Calculated properties

compound, system, functional, remark, result
amorphous oxide of Ga and Zn in the atomic ratio 1:1, "Zn atom (bonded to 4 O; 3.93 Å from the defect) at an O vacancy (charge +2; the missing O was bonded to 1 Ga and 2 Zn; nearest metals Ga at 2.3 Å, Zn at 2.4 Å, Zn at 2.9 Å, Ga at 2.9 Å and Ga at 3.1 Å)", r²SCAN, such values missed their lab check; a learned potential made the glass, ⁶⁷Zn quadrupolar coupling constant C_Q -31.0 MHz; quadrupolar asymmetry parameter η_Q 0.35
amorphous oxide of In and Zn in the atomic ratio 1:5, "Zn atom (bonded to 4 O; 3.07 Å from the defect) at an O vacancy (charge 0; the missing O was bonded to 1 In and 3 Zn; nearest metals In at 2.1 Å, Zn at 2.2 Å, Zn at 2.5 Å, Zn at 2.7 Å and Zn at 3.1 Å)", LAK on r2SCAN geometries, such values missed their lab check; a learned potential made the glass; it may ionize in a larger cell, ⁶⁷Zn quadrupolar coupling constant C_Q 28.7 MHz
amorphous oxide of Ga and Zn in the atomic ratio 1:2, "Zn atom (bonded to 3 O and 1 H; to 4 O without the defect; 1.70 Å from the defect) at interstitial H (charge -1; as H on metal; nearest metals Zn at 1.7 Å, Zn at 1.7 Å, Zn at 2.6 Å, Ga at 2.7 Å and Zn at 2.7 Å)", r²SCAN, such values missed their lab check; a learned potential made the glass; usually not the lowest form at this charge, ⁶⁷Zn quadrupolar coupling constant C_Q 18.8 MHz; quadrupolar asymmetry parameter η_Q 0.62
amorphous oxide of Ga and Zn in the atomic ratio 1:5, "Zn atom (bonded to 4 O; 2.44 Å from the defect) at interstitial H (charge +1; as a hydroxyl; nearest metals Ga at 2.4 Å, Zn at 2.4 Å, Zn at 2.5 Å, Ga at 2.6 Å and Zn at 2.7 Å)", HSE06 on r2SCAN geometries, such values missed their lab check; a learned potential made the glass, ⁶⁷Zn quadrupolar coupling constant C_Q -29.3 MHz
amorphous oxide of In and Zn in the atomic ratio 1:2, "Zn atom (bonded to 5 O at 2.00 to 2.22 Å), defect-free, quenched sample 7", LAK on r2SCAN geometries, such values missed their lab check; a learned potential made the glass, ⁶⁷Zn quadrupolar coupling constant C_Q 10.7 MHz